Computed values

ClHfSb in P3m1, ultrathin sheet, 3 layers | PBE+D3(BJ) | density of states within about 0.2 eV of the Fermi energy: 0.547 states/eV per atom